Relaxed structures from a DFT study of the step O-H* + HfCl4 → O-HfCl3* + HCl on Si(111), with one OH on each top Si atom

They can include metastable forms, forms that only their symmetry keeps from distorting, and reference structures, such as a clean host or a free molecule. Many lattices were held, and may come from another functional. Learned potentials proposed many of the starting structures, and made any amorphous part.

A slab (3 Cl, 17 H, 1 Hf, 9 O and 54 Si atoms), relaxed in r2SCAN+rVV10 with the first 27 atoms held:
84
Lattice="11.531 0 0 -5.7655 9.9861 0 0 0 23" pbc="T T F"
H 1.922 1.11 4.75
H 5.765 1.11 4.75
H 9.609 1.11 4.75
H 0 4.439 4.75
H 3.843 4.439 4.75
H 7.687 4.439 4.75
H -1.922 7.767 4.75
H 1.922 7.767 4.75
H 5.765 7.767 4.75
Si 1.922 1.11 6.245
Si 5.765 1.11 6.245
Si 9.609 1.11 6.245
Si 0 4.438 6.245
Si 3.844 4.438 6.245
Si 7.687 4.438 6.245
Si -1.922 7.767 6.245
Si 1.922 7.767 6.245
Si 5.766 7.767 6.245
Si 0 0 7.03
Si 3.844 0 7.03
Si 7.687 0 7.03
Si -1.922 3.329 7.03
Si 1.922 3.329 7.03
Si 5.766 3.329 7.03
Si -3.844 6.657 7.03
Si 0 6.657 7.03
Si 3.844 6.657 7.03
Si 0.006 0 9.384
Si 3.848 -0.001 9.381
Si -1.901 3.341 9.36
Si 1.922 3.334 9.38
Si 5.75 3.354 9.363
Si 3.851 6.647 9.39
Si -0.01 6.656 9.388
Si 7.681 6.657 9.393
Si 1.921 9.947 9.356
Si 7.687 2.204 9.99
Si 0.005 2.22 10.171
Si 3.849 2.221 10.153
Si -1.931 5.546 10.188
Si 1.917 5.553 10.172
Si 5.77 5.552 10.23
Si -3.836 8.88 10.181
Si -0.002 8.875 10.19
Si 3.851 8.87 10.166
Si 7.696 2.232 12.273
Si 0.021 2.239 12.53
Si 3.852 2.236 12.504
Si 1.908 5.553 12.523
Si -3.833 8.894 12.54
Si 3.839 8.869 12.523
Si -1.936 5.54 12.552
Si 5.765 5.553 12.619
Si 0.008 8.877 12.561
Si 9.568 1.147 13.147
Si 5.834 1.164 13.184
Si 1.946 1.124 13.317
Si 7.69 4.336 13.265
Si 3.811 4.43 13.328
Si -0.004 4.454 13.338
Si -1.931 7.766 13.327
Si 1.929 7.754 13.341
Si 5.774 7.81 13.339
O 9.27 1.299 14.835
O 7.734 3.832 14.831
O 6.14 1.375 14.872
O 1.98 1.09 14.976
O 3.696 4.202 14.968
O 0.1 4.522 14.986
O 1.94 7.589 14.984
O -2.032 7.805 14.989
O 5.661 7.972 14.989
H 9.692 0.634 15.403
H 2.159 1.932 15.414
H 5.623 0.81 15.467
H -0.556 4.074 15.545
H 3.501 4.968 15.52
H -1.402 7.259 15.474
H 6.478 7.923 15.498
H 2.002 8.37 15.564
Hf 7.75 2.416 16.183
Cl 7.764 0.103 17.085
Cl -1.844 3.196 17.316
Cl 6.057 3.191 17.589

A slab (3 Cl, 17 H, 1 Hf, 9 O and 54 Si atoms), relaxed in rev-vdW-DF2 with the first 27 atoms held:
84
Lattice="11.531 0 0 -5.7655 9.9861 0 0 0 23" pbc="T T F"
H 1.922 1.11 4.75
H 5.765 1.11 4.75
H 9.609 1.11 4.75
H 0 4.439 4.75
H 3.843 4.439 4.75
H 7.687 4.439 4.75
H -1.922 7.767 4.75
H 1.922 7.767 4.75
H 5.765 7.767 4.75
Si 1.922 1.11 6.245
Si 5.765 1.11 6.245
Si 9.609 1.11 6.245
Si 0 4.438 6.245
Si 3.844 4.438 6.245
Si 7.687 4.438 6.245
Si -1.922 7.767 6.245
Si 1.922 7.767 6.245
Si 5.766 7.767 6.245
Si 0 0 7.03
Si 3.844 0 7.03
Si 7.687 0 7.03
Si -1.922 3.329 7.03
Si 1.922 3.329 7.03
Si 5.766 3.329 7.03
Si -3.844 6.657 7.03
Si 0 6.657 7.03
Si 3.844 6.657 7.03
Si 0.007 0.001 9.394
Si 3.848 0 9.391
Si -1.9 3.341 9.371
Si 1.921 3.335 9.389
Si 5.75 3.356 9.374
Si 3.852 6.646 9.4
Si -0.011 6.656 9.397
Si 7.68 6.657 9.403
Si 1.921 9.945 9.366
Si 7.686 2.202 10.009
Si 0.005 2.221 10.192
Si 3.849 2.222 10.173
Si -1.932 5.546 10.208
Si 1.916 5.554 10.19
Si -3.836 8.881 10.201
Si -0.003 8.874 10.21
Si 3.852 8.869 10.186
Si 5.77 5.553 10.254
Si 7.695 2.232 12.304
Si 3.851 2.238 12.533
Si 0.022 2.24 12.562
Si -1.938 5.54 12.581
Si 1.904 5.553 12.551
Si -3.834 8.895 12.571
Si 0.008 8.874 12.591
Si 3.837 8.865 12.552
Si 5.762 5.555 12.654
Si 9.57 1.144 13.179
Si 5.831 1.162 13.218
Si 7.687 4.338 13.299
Si 1.948 1.126 13.356
Si 3.806 4.431 13.364
Si -0.007 4.455 13.376
Si -1.933 7.766 13.363
Si 1.928 7.752 13.379
Si 5.774 7.813 13.378
O 9.279 1.292 14.887
O 6.134 1.366 14.925
O 7.733 3.831 14.879
O 1.99 1.086 15.031
O 3.681 4.194 15.019
O 0.107 4.537 15.04
O 1.942 7.573 15.037
O -2.04 7.809 15.042
O 5.651 7.986 15.043
H 9.697 0.607 15.452
H 5.62 0.78 15.519
H 2.186 1.937 15.469
H -1.406 7.253 15.533
H -0.55 4.078 15.61
H 3.462 4.967 15.572
H 6.476 7.932 15.56
H 2.007 8.362 15.625
Hf 7.752 2.418 16.245
Cl 7.771 0.093 17.143
Cl -1.835 3.21 17.376
Cl 6.058 3.196 17.66

A slab (3 Cl, 17 H, 1 Hf, 9 O and 54 Si atoms), relaxed in PBEsol with the first 27 atoms held:
84
Lattice="11.531 0 0 -5.7655 9.9861 0 0 0 23" pbc="T T F"
H 1.922 1.11 4.75
H 5.765 1.11 4.75
H 9.609 1.11 4.75
H 0 4.439 4.75
H 3.843 4.439 4.75
H 7.687 4.439 4.75
H -1.922 7.767 4.75
H 1.922 7.767 4.75
H 5.765 7.767 4.75
Si 1.922 1.11 6.245
Si 5.765 1.11 6.245
Si 9.609 1.11 6.245
Si 0 4.438 6.245
Si 3.844 4.438 6.245
Si 7.687 4.438 6.245
Si -1.922 7.767 6.245
Si 1.922 7.767 6.245
Si 5.766 7.767 6.245
Si 0 0 7.03
Si 3.844 0 7.03
Si 7.687 0 7.03
Si -1.922 3.329 7.03
Si 1.922 3.329 7.03
Si 5.766 3.329 7.03
Si -3.844 6.657 7.03
Si 0 6.657 7.03
Si 3.844 6.657 7.03
Si 0.009 0.002 9.384
Si 3.85 0 9.381
Si -1.898 3.34 9.361
Si 1.923 3.335 9.382
Si 5.75 3.357 9.363
Si 3.851 6.645 9.39
Si -0.012 6.656 9.388
Si 7.679 6.657 9.392
Si 1.922 9.941 9.357
Si 7.687 2.202 9.978
Si 0.007 2.221 10.175
Si 3.852 2.221 10.156
Si -1.934 5.545 10.187
Si 1.914 5.554 10.176
Si 5.769 5.552 10.235
Si -3.834 8.88 10.182
Si -0.003 8.874 10.193
Si 3.855 8.867 10.164
Si 7.7 2.228 12.266
Si 0.028 2.239 12.535
Si 3.861 2.233 12.508
Si -1.943 5.537 12.549
Si 1.897 5.553 12.531
Si -3.832 8.895 12.543
Si 3.84 8.861 12.521
Si 5.757 5.552 12.622
Si 0.008 8.871 12.565
Si 9.574 1.14 13.136
Si 5.845 1.158 13.188
Si 1.955 1.126 13.323
Si 7.681 4.333 13.257
Si 3.8 4.428 13.329
Si -1.934 7.76 13.329
Si 5.778 7.808 13.341
Si -0.016 4.452 13.352
Si 1.93 7.755 13.351
O 9.274 1.284 14.834
O 7.72 3.822 14.834
O 6.168 1.354 14.887
O 2.003 1.104 14.989
O 3.671 4.2 14.979
O 0.074 4.536 15.007
O 1.949 7.599 15.003
O -2.037 7.789 15
O 5.672 7.969 15
H 9.602 0.548 15.398
H 2.237 1.957 15.404
H 5.753 0.69 15.476
H 3.409 4.974 15.51
H -1.42 7.199 15.472
H 6.511 7.948 15.495
H -0.573 4.054 15.576
H 2.015 8.397 15.585
Hf 7.779 2.404 16.173
Cl 7.815 0.065 17.045
Cl -1.8 3.196 17.271
Cl 6.149 3.123 17.669
